DFT results

K2TlCd2F7 in I4/mmm
functional: r2SCAN shifted to the HSE06 gap
refractive index at long wavelengths: 1.56
electronic permittivity: 2.43
refractive index at 589 nm: 1.58
birefringence at long wavelengths: 0.001
birefringence at 589 nm: 0.001
Abbe number: 49